r²SCAN gives wz-AlN with Y on 16.7% of all cation sites, added plane by plane to adjacent (0001) layers (stress: 0, cell: Al₄₀Y₈N₄₈, polarization reversal path: lowest found without constraints, formula units switched: 48) (remark: not checked against measurements) a ferroelectric switching barrier of 50.7 meV per formula unit.
r2SCAN+rVV10 gives polar orthorhombic (Pca21) Hf₀.₅Zr₀.₅O₂ with Al on 12.5% of the cation sites and Ta on 12.5% of the cation sites (fully relaxed, one Hf₁₂Zr₁₂Al₄Ta₄O₆₄ SQS, uniform shift-across (SA) switching path through Pbcm, O passing through the cation planes) (remark: not checked against measurements) a ferroelectric switching barrier of 151.3 meV per formula unit, an E_reversed − E_initial (dopants fixed in place) of 3.2 meV per formula unit and a switched charge density along c divided by two (Ps) of 83.3 μC cm⁻².
r²SCAN predicts that polar orthorhombic (Pca21) HfO2 with Ti on 6.25% of the cation sites (stress-free, one quasi-random Hf30Ti2O64 cell, uniform polarization reversal with oxygen crossing the cation planes, through Pbcm) (remark: not checked against measurements) has a ferroelectric switching barrier of 166.0 meV per formula unit, an E_reversed − E_initial (dopants fixed in place) of 0.1 meV per formula unit and a switched charge density along c divided by two (Ps) of 70.6 μC cm⁻².
r²SCAN predicts that polar orthorhombic (Pca2_1) Hf₀.₅Zr₀.₅O₂, Gd on 3.12% of cation sites, Ga on 3.12% of cation sites, compensating O vacancies on 1.56% of O sites (zero stress, one Hf₁₅Zr₁₅GdGaO₆₃ SQS supercell, coherent switching path through the t-phase) (remark: not checked against measurements) has a ferroelectric switching barrier of 38.6 meV per formula unit, an E_reversed − E_initial (dopants fixed in place) of 20.3 meV per formula unit and a switched charge density along c divided by two (Ps) of 45.7 μC cm⁻².
r²SCAN gives polar orthorhombic (Pca2_1) ZrO₂, Gd on 12.5% of cation sites, Si on 6.25% of cation sites, compensating O vacancies on 3.12% of O sites (stress-free, single Zr₂₆Gd₄Si₂O₆₂ special quasirandom structure, lowest-barrier path found without constraints for polarization reversal in 32 formula units) (remark: not checked against measurements; the polar phase is strongly distorted; may be too low) a ferroelectric switching barrier of 73.0 meV per formula unit.
r²SCAN gives polar orthorhombic (Pca21) Hf0.5Zr0.5O2 with Al on 3.12% of the cation sites and F on 1.56% of the anion sites (stress-free, one quasi-random Zr16Hf15AlO63F cell, lowest unconstrained path found for polarization reversal in 32 formula units) (remark: not checked against measurements) a ferroelectric switching barrier of 45.4 meV per formula unit.
GGA-PBEsol predicts that polar o-Hf₀.₅Zr₀.₅O₂ with 6.25% of the cations replaced by Ce ((001) film, +2% biaxial strain, Hf₁₅Zr₁₅Ce₂O₆₄ SQS cell, homogeneous polarization switching via the tetragonal phase) (remark: not checked against measurements; the tetragonal structure is no minimum here, so the path may pass by others) has a ferroelectric switching barrier of 52.0 meV per formula unit, an E_reversed − E_initial (dopants fixed in place) of 2.9 meV per formula unit and a switched charge density along c divided by two (Ps) of 44.4 μC cm⁻².
r²SCAN predicts that wurtzite-type AlN ((0001) film, εxx = εyy = +1%, lowest unconstrained switching pathway found, 48 f.u. switched) (remark: not checked against measurements) has a ferroelectric switching barrier of 88.4 meV per formula unit.